NiSi₂ (nickel disilicide) (space group Fm-3m, No. 225), niobium replacing nickel by RPBE on r2SCAN geometries (remark: not checked against measurements) → heat of solution of niobium (references: bulk Nb and bulk Ni) 2.56 eV
Zn-doped rock-salt CaO (1 Zn replacing Ca in 16 formula units), stress-free, space group Im-3m by DFT-LDA (remark: not checked against measurements; functionals give different space groups) → calculated energy band gap 3.60 eV
hexagonal lanthana (space group P-3m1, No. 164), yttrium replacing lanthanum neighboring a hydrogen interstitial defect, ground-state structure at each charge state q by r²SCAN (remark: not checked against measurements) → lowest principal value of the defect elastic dipole, q = +1, Fermi energy at the valence-band maximum (expansion positive) -4.4 eV, middle principal elastic dipole moment at charge +1, Fermi level at VBM (sign convention: positive expands the crystal) 0.0 eV, maximum eigenvalue of the elastic dipole tensor P_ij for q = +1 and E_F = E_VBM (positive = expansive) 1.5 eV
O vacancy close to the GaN(1-100)/SiO₂ interface, at a depth of 4.5 Å in amorphous SiO₂ from interface 1, 2-fold coordinated by Si by HISS (remark: one site in one model; shallow levels aren't counted) → most stable defect charge state with the Fermi energy at the valence-band maximum of GaN 2 e, most stable defect charge when the Fermi energy is at the bottom of the GaN conduction band 0.00 e
reaction C2* → 2 C* on Al/Co-terminated CoAl(110) precovered with 3.3 I per nm², slab cell with a surface area of 0.91 nm² by rev-vdW-DF2 (remark: this method missed its lab check on clean surfaces' barriers; the barrier may be too high, as the path starts above the reactants' lowest state; the saddle has no imaginary mode on a rigid slab; the surface itself rearranges) → reaction barrier measured from the adsorbed reactant 1.86 eV, E_a,rev (from separately adsorbed products) 2.09 eV, transition-state energy relative to that on the clean surface, both referenced to the gas phase 0.56 eV
ordinary Si–Si bond with 2 extra H atoms near the interface of Si₄O₅N₂ with Si(001), 1.0 Å deep in Si, measured from interface 1 by TASK (remark: one site in one model; a metastable level in HSE06; its rebonding leaves an atom further out short of a bond; the defect moves or rebonds away from this site; the same calculation in HSE06 missed its lab check) → energy of the +2/+1 charge transition level above the valence-band maximum of silicon 0.33 eV
tetragonal (P42/nmc) Hf₀.₅Zr₀.₅O₂ co-doped with Al on 3.12% and Gd on 3.12% of the cation sites, with compensating vacancies on 1.56% of the O sites, zero external stress, random alloy modelled by one Hf₁₅Zr₁₅AlGdO₆₃ SQS by r2SCAN+rVV10 → volume per cation 33.39 Å^3
W_3 on clean IrO₂(110), lowest-energy isomer identified, without surface reaction by RPBE (remark: the same calculation in r2SCAN+rVV10 missed its lab check; may include a change of the surface itself; rests on an intact structure that is metastable against reacting with the surface; the thin slab distorts) → E_f/atom, referenced to the bulk metal 1.44 eV, per-atom atomization energy of the supported cluster, to free atoms and the bare surface 6.21 eV
the reaction SiI3* → SiI2* + I* on Si-terminated HfSi(210) (axes b < c < a) by harmonic transition-state theory on optB88-vdW//rev-vdW-DF2 (remark: the same calculation in rev-vdW-DF2 missed its lab check on barriers; an adsorbate has partly split; further bonds break past the saddle) → log10 k_f(200 °C) in s⁻¹ 12.2, log10 k_f(300 °C) in s⁻¹ 12.2, log10 k_f(400 °C) in s⁻¹ 12.2
Si-O bond breaking by F⁻(aq) in SiO₂ modeled as a Si(OSiH₃)F₂-OSiH₃ cluster, no added explicit water, 1 mol L⁻¹ etchant, associative reaction path by ωB97M-V/SMD//B3LYP-D4 (remark: this method missed its lab check; no saddle was found, so a constrained structure stands in for it; with so few waters the separated reactants lie too high, so the etchant seems too reactive) → second-step (Si–O bond scission) transition-state electronic energy relative to the reactants at infinite separation -0.1 kJ mol⁻¹
diffusion of the substitutional Mg–V_Ni complex along the [1-10]-axis Σ3 (111) symmetric tilt grain boundary of NiAl (CsCl type) by RPBE (remark: not checked against measurements) → energy of the defect at the boundary minus that of the same defect in bulk NiAl -0.76 eV
bilayer of a-Hf₀.₅Zr₀.₅O₂ on top of a-SiO₂, interstitial H (charge -1; 0.5 Å into the amorphous SiO2 from the interface; nearest its centre are H at 0.0 Å, Hf at 1.8 Å and O at 2.6 Å) in a stack by PBEsol on HSE06 geometries (remark: atoms' shifts narrowly missed their lab check; one small model of the interface; includes a wider rearrangement of the stack) → Hf 4f ΔBE due to the defect (initial state, single atom, r = 1.8 Å from the defect centre) -0.22 eV, defect-induced chemical shift of the oxygen 1s binding energy (initial state, one atom, 3rd highest value among 3 environments at 2.6 Å from the defect centre) -0.30 eV, defect-induced O 1s core-level binding energy shift (initial-state approximation, single atom at 2.6 Å from the defect centre, 2nd highest in value of 3 groups there) -0.04 eV, defect-induced O 1s core-level binding energy shift (initial-state approximation, single atom at 2.6 Å from the defect centre, highest-valued of 3 groups there) 0.65 eV, O 1s ΔBE due to the defect (initial state, single atom, r = 2.8 Å from the defect centre) -0.20 eV, Si 2p ΔBE due to the defect (initial state, single atom, r = 2.9 Å from the defect centre) -0.31 eV
zincblende gallium arsenide (space group F-43m, No. 216), titanium replacing gallium, charge 0, spin 1/2, about D2d symmetry, nucleus: Ti with 4 As at 2.51 to 2.52 Å, part of the defect and with the most spin by DD-PBE0 on HSE06 geometries → site spin magnetisation (Voronoi-cell integration) 0.945 electrons
Si-Si bond cleavage in SiH(SiH₃)₂-SiH₃ (a cluster model of silicon) by F⁻ in aqueous solution, plus 2 explicit H2O, etchant conc. 1 M, proceeding directly with no adduct on a path other than the lowest found by LC-ωPBE-D3(BJ)/SMD//B3LYP-D4 (remark: this method missed its lab check; rough, as a constrained structure stands in for a saddle) → Gibbs free energy of activation ΔG‡ at 25 °C for the greatest climb from the reactants or any previously reached minimum 122.2 kJ mol⁻¹
bare monoclinic HfO2(001), ordered monolayer of the phosphonic acid C6H2F5O3P (R-PO(OH)2 → RPO3H* + H*, R = pentafluorophenyl, H* on a surface anion) by BEEF-vdW on rev-vdW-DF2 geometries (remark: not checked against measurements; the surface may rebuild to a lower form; a small difference, which magnifies errors; at one density or more, protons moved, so the layer isn't quite the equation's product; at one density or more, includes a rearrangement of the surface) → reaction energy ΔE_r per molecule inserted into the monolayer (from 2.53 to 3.79 molecules/nm², negative if downhill) -1.1 eV
wurtzite indium nitride, platinum replacing indium by DD-RSH-CAM (remark: a further charge may be stable; this method missed its lab check) → lower limit of the stable charge states 0.00 e
amorphous indium gallium oxide with an atomic In:Ga ratio of 3:1, O atom (of a hydroxyl; neighbours Ga at 1.94 Å (which has 4 O), In at 2.29 Å (5 O), In at 2.35 Å (6 O); H at 0.978 Å; 0.98 Å from the defect) at interstitial H (charge +1; as a hydroxyl; nearest metals Ga at 2.4 Å, In at 2.6 Å, In at 2.7 Å, In at 3.4 Å and In at 3.6 Å), convolved with a 1 eV broadening function, energies calibrated on the observed peak of ZnO by r2SCAN with a full core hole (remark: not checked against measurements; a learned potential made the glass) → oxygen K-edge photoabsorption cross section at peak 1 of 3 1.89 Mb, oxygen K-edge photoabsorption cross section at peak 2 of 3 0.86 Mb, oxygen K-edge X-ray absorption cross section at peak 3 of 3 0.44 Mb
heavily hafnium-doped GaN (P63mc, 2.78% of the gallium replaced, 1.2×10²¹ dopant atoms/cm³), neutral dopants in a periodic supercell, undoped r2SCAN lattice parameters, without SOC by TASK on r2SCAN geometries (remark: not checked against measurements) → zone-folding-corrected Fermi velocity ratio v_F(doped)/v_F(undoped band) 0.99, fraction of spectral weight remaining in the unfolded band at the Fermi surface (FS) 97 %, Hf-projected weight of the band at E_F 1.3 %, pre-doping band weight on the replaced atom at E_F 1.0 %
Ni₃Sn₄ (space group C2/m, No. 12), Ni₃Sn₄ structure type (b < c < a, β = 105°), uniaxial-stress tensile loading along [100] by r²SCAN → minimum Ni–Sn distance at maximum stress among atoms that are neighbors in the unstrained crystal 2.58 angstrom, longest Ni-Sn distance at maximum stress among pairs that are neighbours in the undeformed lattice 3.20 angstrom, shortest Ni–Ni bond length at peak stress among bonds present in the unstrained crystal 2.64 angstrom, largest separation of initially neighboring nickel atoms at the highest stress reached 3.05 angstrom, shortest Sn–Sn bond length at peak stress among bonds present in the unstrained crystal 3 angstrom, largest separation of initially neighboring tin atoms at the highest stress reached 3.00 angstrom
a 6-atom Sn cluster on Ir(111), lowest form found, unreacted with the surface by r2SCAN+rVV10 (remark: this method missed its lab check; a larger cell may hold a lower, longer shape) → average adatom–adatom binding energy per atom of the cluster, isolated-adatom reference (positive = attractive) 0.03 eV, binding energy of one atom to the rest of the adsorbed cluster, relative to an isolated adatom (positive if bound) -0.02 eV, per-atom atomization energy of the supported cluster, to free atoms and the bare surface 4.98 eV, fragmentation energy into adsorbed clusters of 4 and 2 atoms -0.08 eV, fragmentation energy into adsorbed clusters of 3 and 3 atoms -0.15 eV
HfO2/SiO2 on Si(001), O vacancy (charge +1; spin moment 1 μB; 2.7 Å into the amorphous HfO2 from the SiO2/HfO2 interface nearest the channel's upper face; nearest its centre are Hf at 2.1 Å, Hf at 2.2 Å and O at 2.2 Å) in a stack by PBEsol on HSE06 geometries (remark: atoms' shifts narrowly missed their lab check; one small model of the interface) → defect-induced initial-state O 1s binding-energy shift for one atom 3.4 Å from the defect center (lower-valued of 2 site types at that distance) 0.05 eV, defect-induced chemical shift of the oxygen 1s binding energy (initial state, one atom, higher-valued of 2 environments at 3.4 Å from the defect centre) 0.32 eV, Hf 4f ΔBE due to the defect (initial state, single atom, r = 3.5 Å from the defect centre) 0.15 eV, O 1s ΔBE due to the defect (initial state, single atom, r = 3.6 Å from the defect centre) 0.14 eV, O 1s ΔBE due to the defect (initial state, single atom, r = 3.7 Å from the defect centre) 0.16 eV
short-circuited RuO₂(100)/Hf₀.₅Zr₀.₅O₂(001)/RuO₂(100) capacitor with a polar Pca2_1 film and O-terminated electrodes, 8 cation planes thick, ordered alloy, rutile RuO2 strained to fit the film, abrupt single-domain model, polarization counted from cubic fluorite, with 1 O removed for each outermost cation at its top interface by r2SCAN+rVV10 (remark: not checked against measurements; an electrode reconstructed) → top-electrode bias that makes the up and down polarization states degenerate, to first order -0.42 V
Si0.5Ge0.5(100), with OH on each dimer's Si and H on its Ge, on alternate sides of the row, F atom (bonded to Si of the surface; one of 2 alike) of reacted F2 (split into 2 × F (on Si)), coverage 0.82 per nm² by HSE06 ΔSCF on r2SCAN+rVV10 geometries (remark: one random arrangement of the alloy; other products may be lower) → F 1s core-level binding energy (CLBE, from the surface's pre-adsorption vacuum level, aligned to one measured peak) 690.58 eV
α-quartz silica, arsenic replacing silicon neighboring zirconium replacing silicon, total magnetization (μB): 1 for q = 0, 0 for q = -1 by HISS (remark: one charge is never the lowest (negative U); such values missed their lab check) → photon energy of vertical emission on electron capture at charge 0, if radiative 2.32 eV, Franck-Condon photoionization energy for electron release from charge -1 6.59 eV, E_em for hole capture at q = -1 (vertical, if radiative) 2.39 eV, vertical valence-band-to-defect transition energy, initial charge 0 6.66 eV
reaction ZrCp2Cl2* + SiCl3* → ZrCp2Cl* + SiCl4* on Si-terminated ZrSi2(021) (axes c < a < b) by optB88-vdW//rev-vdW-DF2 (remark: the same calculation in rev-vdW-DF2 missed its lab check; the top lies below the separated reactants or products) → transition-state energy relative to the separately adsorbed reactants 1.20 eV
gaseous InMe2(acac), name: (acetylacetonato)dimethylindium by G0W0@ωB97X-D3(BJ)//ωB97X-D3(BJ) (remark: not checked against measurements) → binding energy of occupied level 20 counted down from the HOMO, degenerate levels counted once 22.6 eV, binding energy of occupied level 21 counted down from the HOMO, degenerate levels counted once 23.5 eV, binding energy of occupied level 22 counted down from the HOMO, degenerate levels counted once 23.7 eV, binding energy of occupied level 23 counted down from the HOMO, degenerate levels counted once 24.2 eV, binding energy of occupied level 24 counted down from the HOMO, degenerate levels counted once 24.7 eV, binding energy of occupied level 25 counted down from the HOMO, degenerate levels counted once 31.4 eV
wurtzite ZnO (space group P63mc), S on O's site, charge 0, C3v symmetry by HSE06 at r2SCAN's lattice → ⟨d(S–Zn)⟩ over 4 Zn neighbors of the defect S 2.242 angstrom
the reaction cod* → cyclo[CH2CH2CHCHCH2CHCHCH]* + H* on Al/Cu-terminated η2-CuAl(001) (axes b < c < a), cod: 1,5-cyclooctadiene by rev-vdW-DF2 (remark: this method missed its lab check) → reaction barrier measured from the adsorbed reactant 0.92 eV, E_TS − E(gas-phase reactant) -0.46 eV
pristine TiN(100), ordered monolayer of the sulfonic acid C18H38O3S (R-SO3H → RSO3* + ½ H2, R = octadecyl), 2-molecule cell, 4.48 molecules/nm² by optB88-vdW on rev-vdW-DF2 geometries (remark: not checked against measurements; noisy by about 0.05 eV) → Φ_bare 3.18 eV
AlAs(110), otherwise clean, reaction CH3* + H* → CH4(g) (recombinative desorption) at two bonded surface atoms (Al-CH3 and As-H), A_cell = 1.36 nm² by rev-vdW-DF2//r2SCAN+rVV10 (remark: not checked against measurements) → energy of reaction including desorption of the gaseous product -0.02 eV, ΔE_r to the adsorbed state, before desorption -0.18 eV, gaseous product desorption energy 0.16 eV
H-terminated GaN(0001), neutral Ca atom on Ga's site, θ_H = 0.75 ML, cell area 1.05 nm² by rev-vdW-DF2//r2SCAN+rVV10 (remark: r2SCAN+rVV10 missed its lab check; includes a rearrangement of the surface; may include the trapping of the dopant's carrier; the polar slab has an unscreened field) → E_seg from atomic layer 5 to a 3-fold surface-layer site (negative if favourable) -1.68 eV, seg. energy (5th → 3rd atomic plane, negative if the 3rd is preferred) 0.05 eV
amorphous indium zinc oxide with an atomic In:Zn ratio of 5:1, O atom (bonded to 4 In; 2.73 Å from the defect) at an O vacancy (charge +2; the missing O was bonded to 4 In; nearest metals In at 2.4 Å, In at 2.4 Å, In at 2.5 Å, In at 2.6 Å and Zn at 3.7 Å) by r²SCAN (remark: not checked against measurements; a learned potential made the glass; without the cell's charged background, about 0.2 eV higher per unit of positive charge; with the core hole its sign may differ) → O 1s binding energy shift in the initial-state approximation, relative to the O mean in the pristine film 0.41 eV, initial-state contribution to the O 1s binding energy shift, referenced to the same atom with no defect present 0.40 eV